According to r²SCAN, an O atom (bonded to 3 Ga; 3.73 Å from the defect) at interstitial H (charge +1; as a hydroxyl; nearest metals Ga at 2.4 Å, In at 2.6 Å, Ga at 2.7 Å, In at 2.7 Å and Ga at 2.8 Å) in amorphous InGaO_x (In/Ga = 2/1) (remark: such values missed their lab check; a learned potential made the glass) has a ¹⁷O C_Q of 5.68 MHz and an asymmetry η_Q of the quadrupole coupling tensor of 0.11.